DFT results

MgCdHg3S5 in Imm2, (100) surface, 6.2 Å film / DFT-PBE (remark: doubtful: it includes the strain energy of another functional's geometry) / surface energy 0.3 J m-2
ordered CsBr0.5Cl0.5(11-20) in R-3m, 7.5 Å film / DFT-PBEsol / surface energy 0.2 J m-2
cubic boron arsenide(110) in F-43m, 6.7 Å film / DFT-PBE (remark: doubtful: it includes the strain energy of another functional's geometry) / surface energy 1.5 J m-2
ScZnAlO4(11-20) in R3m, 4.9 Å film / DFT-PBEsol / surface energy 0.8 J m-2